Calculated properties

According to DFT-r2SCAN, the Si_Al–V_N center in wurtzite AlN (charge +1, Cs symmetry) has a mean distance from Si to 3 N neighbours (for the defect's Si) of 1.798 Å and a net spin moment of 1 μB.